First-principles data

At the r2SCAN level, an H atom (neighbours In at 1.83 Å (which has 5 O), In at 1.97 Å (4 O); nearest O at 2.79 and 2.79 Å) at an O vacancy holding one H (charge 0; as H on metal; the missing O was bonded to 3 In; nearest metals In at 2.0 Å, In at 2.1 Å, In at 2.1 Å, Ga at 3.5 Å and In at 3.8 Å) in amorphous In-Ga-Zn oxide (In:Ga:Zn = 3:1:1) (remark: not checked against measurements; a learned potential made the glass; it may ionize in a larger cell; this form is never the stable one in HSE06) shows a ¹H Fermi contact hyperfine coupling of 96 MHz, a ¹H A-tensor principal value (smallest by absolute value) of 93.0 MHz, a ¹H hyperfine interaction along the principal axis of second-strongest coupling of 94.0 MHz and a principal ¹H hyperfine coupling constant of greatest magnitude of 100 MHz.